First-principles data

BF₂-OSi(OH)₃(aq), dash indicates the target bond, before onset of attack by B3LYP-D4/C-PCM => B–O distance to the leaving group 1.337 Å
CH_ad → Cad + H_ad on the (211) surface of Rh by harmonic transition-state theory on rev-vdW-DF2 (remark: this method missed its lab check on barriers) => log10(kf/s⁻¹) at 200 °C 6.8, log10(kf/s⁻¹) at 300 °C 7.9, log10(kf/s⁻¹) at 400 °C 8.7, 300 °C reverse rate constant per site at unit coverages, log10(k/s⁻¹) 5.6
reaction CF₃O(g) + e⁻ → CF₃⁻(g) + O(g), parent molecule: trifluoromethoxy radical by CCSD(T)//ωB97X-D3(BJ) (remark: not checked against measurements) => 0 K thermochemical threshold energy 2.38 eV
the reaction 4 RuAl(s) + RuH2(PF3)4(g) → 4 AlF3(s) + Ru2P(s) + 3 RuP(s) + H2(g) by rev-vdW-DF2 (remark: this method missed its lab check, putting depositions too far uphill) => reaction energy without zero-point or thermal corrections -18.77 eV, thermodynamic driving force as ΔG of reaction at 200 °C, each gas at 1 bar -17.80 eV, thermodynamic driving force as ΔG of reaction at 300 °C, each gas at 1 bar -17.60 eV, thermodynamic driving force as ΔG of reaction at 400 °C, each gas at 1 bar -17.39 eV
gas-phase dissociative ionization e⁻ + AsH(NHMe)2 → AsH(NHMe)⁺ + NHMe + 2 e⁻ by PBE0-D3(BJ)//ωB97X-D3(BJ) (remark: not checked against measurements) => 0 K thermochemical threshold energy 9.56 eV
neutral Zn atom interacting with a neutral Hf atom in vacuum, most stable electronic state found, E = 0 for the dissociated atoms by scalar-relativistic CCSD(T) (remark: not checked against measurements; lacks spin-orbit coupling, which matters here) => interaction potential at an internuclear distance of 1.6 Å 12.87 eV, interaction potential at an internuclear distance of 2.4 Å 0.138 eV, interaction potential at an internuclear distance of 2.6 Å -0.174 eV
substitutional nitrogen impurity (N_O) in an amorphous oxide of In and Ga in the atomic ratio 3:1, where the host O had one 1.91 Å bond to Ga and three bonds to In of 2.20, 2.21 and 2.33 Å by DD-PBE0 (remark: a learned potential made the glass; not checked against measurements, and a related check on crystals missed; a single hole may be bound too weakly; one site in one model) => correlation energy U including structural relaxation -1.33 eV
amorphous SiO₂ film surface with an areal OH density of 4.1/nm², reaction O-H* + Hf(MeCp)2Me2 → O-Hf(MeCp)2Me* + CH4 (Hf(MeCp)2Me2 = dimethylbis(methylcyclopentadienyl)hafnium), surface cell area 1.45 nm² by r²SCAN+rVV10 (remark: one patch of a glass that a learned potential made; the slab has a lower form) => r(Hf–O) for the bond formed, product structure 2.07 Å